{"formula": "molybdenum", "sg": "Im-3m, no. 229", "case": "pair of boron and oxygen interstitials, 2.92 Å pair in a 108-site cell, first shells of 6 Mo for B and 5 Mo for O, 1 host atom common to both", "xc": "DFT-r2SCAN", "relaxation volume change ΔV_rel on pairing [Å³]": -0.5, "maximum displacement d_max of the host atoms [angstrom]": 0.45, "net Bader charge of boron [e]": -1.00, "minimum B-Mo distance [angstrom]": 2.01, "net Bader charge of oxygen [e]": -1.25, "minimum O-Mo distance [angstrom]": 1.96}
{"formula": "gaseous Ru(allyl)Br", "case": "name: (allyl)bromoruthenium", "xc": "binary-encounter-Bethe (BEB) theory on G0W0 levels//ωB97X-D3(BJ)", "remark": "not checked against measurements", "total ionization cross section at an incident electron energy of 70 eV [Å²]": 18.9, "total ionization cross section at an incident electron energy of 100 eV [Å²]": 18.2, "total ionization cross section at an incident electron energy of 200 eV [Å²]": 14.2, "total ionization cross section at an incident electron energy of 500 eV [Å²]": 8.25, "total ionization cross section at an incident electron energy of 1000 eV [Å²]": 4.98}
{"formula": "a-In–Ga–Zn–O with cation ratio In:Ga:Zn = 1:2:1", "case": "13 non-hydroxyl O atoms (those within 4 Å of the defect) at interstitial H (charge +1; as a hydroxyl; nearest metals Ga at 2.4 Å, Ga at 2.4 Å, Zn at 2.6 Å, Zn at 2.7 Å and In at 2.8 Å)", "xc": "DFT-r2SCAN", "remark": "not checked against measurements; a learned potential made the glass; without the cell's charged background, about 0.2 eV higher per unit of positive charge", "mean O 1s ΔBE (initial state, same atoms, defective minus defect-free) [eV]": 0.12}
{"formula": "monoclinic zirconia", "case": "silicon-hydrogen pair (Si_Zr–H_i), charge 0, spin 1/2, about C1 symmetry, nucleus: Zr with 7 O at 2.04 to 2.27 Å, 3.37 Å from the atom with the most spin", "xc": "DD-PBE0 on HSE06 geometries", "remark": "this charge is never the stable one", "⁹¹Zr quadrupole coupling constant C_Q [MHz]": -15.5, "integrated spin magnetization in the atom's Voronoi volume [electrons]": 0.008}
{"formula": "amorphous In-Ga oxide (In:Ga = 3:1)", "case": "O atom (bonded to 4 In; 2.88 Å from the defect) at interstitial H (charge -1; as a hydroxyl; nearest metals In at 2.5 Å, In at 2.5 Å, In at 2.6 Å, In at 2.8 Å and In at 3.2 Å)", "xc": "HSE06 on r2SCAN geometries", "remark": "such values missed their lab check; a learned potential made the glass; metals trap two of the electrons, and in HSE06 such forms are almost never as stable as charge +1; includes a lasting rearrangement of the glass", "¹⁷O QCC (C_Q) [MHz]": -1.73}
{"formula": "amorphous gallium zinc oxide with an atomic Ga:Zn ratio of 2:1", "case": "Zn atom (bonded to 4 O at 1.89 to 1.98 Å), pristine structure from quench run 6", "xc": "HSE06 on r2SCAN geometries", "remark": "such values missed their lab check; a learned potential made the glass", "zinc-67 quadrupolar coupling C_Q [MHz]": 20.1}
{"formula": "MFM capacitor at V = 0 (film: Pca21 ZrO2 (001), both electrodes: Al (110))", "case": "8 cation planes thick, fcc Al strained to fit the film, abrupt single-domain model, polarization counted from cubic fluorite, polarized from bottom to top, with one O moved from the film's outermost layer into the electrode at the bottom interface, one per 80 Å², neutral cell, planes counted from the interface that the polarization points away from", "xc": "r2SCAN+rVV10", "remark": "not checked against measurements; the electrode is strained by up to 6.5%; an electrode reconstructed", "PDOS of cation plane 7 at the Fermi level [per eV per cation]": 0.026, "PDOS of cation plane 8 at the Fermi level [per eV per cation]": 0.20}
{"formula": "Al3Ir", "sg": "P63/mmc", "case": "free-standing 0.92 nm diameter [10-10] nanowire, 32 atoms per repeat, as Al24Ir8", "xc": "PBEsol on rescaled r2SCAN geometries", "remark": "partly reconstructed from the ideal cut", "density of states at the Fermi level [states/(eV atom)]": 0.386}
{"formula": "bare RuAl(110)", "case": "ordered monolayer of the carboxylic acid C7H5F9O2 (R-COOH → RCOO* + ½ H2, R = 1H,1H,2H,2H-perfluorohexyl), 2.28 molecules per nm², 2 per cell", "xc": "rev-vdW-DF2", "remark": "this kind of calculation missed its lab check; r2SCAN+rVV10's magnetism here may be an artefact; such changes were mostly too negative", "work-function modification Δϕ due to the coating [eV]": -0.09}
{"formula": "bare (0001) β-Si3N4", "case": "O atom (bonded to C, and to Si of the surface; accepting an H bond from O) of intact adsorbed hexafluoroacetylacetone (enol), coverage 0.67 × 10¹⁴ cm⁻²", "xc": "r2SCAN+rVV10", "remark": "the surface is metastable, as it has a lower form; at best metastable, as a reacted form is lower", "interatomic distance between bonded O and C atoms [angstrom]": 1.47, "oxygen–silicon bond distance to the surface [angstrom]": 1.71, "accepted H-bond length (H···acceptor, O donor) [angstrom]": 1.76, "vertical distance above the highest heavy atom of the adsorbate-free surface [angstrom]": 1.1}
{"formula": "vanadium disilicide", "sg": "P6222, no. 180", "case": "helium at an interstitial site (He_i), energetically preferred site, He with 1 V and 2 Si neighbors", "xc": "DFT-r2SCAN", "net Bader charge of helium [e]": -0.19, "Bader atomic volume of helium [Å³]": 3.7}
{"formula": "bare Ir(111)", "case": "ordered monolayer of the carboxylic acid C13H23F3O2 (R-COOH → RCOO* + ½ H2, R = 12,12,12-trifluorododecyl), 3.93 molecules per nm², 1 per cell", "xc": "r2SCAN+rVV10 on rev-vdW-DF2 geometries", "remark": "this kind of calculation missed its lab check; such changes were mostly too negative", "work-function modification Δϕ due to the coating [eV]": -0.81}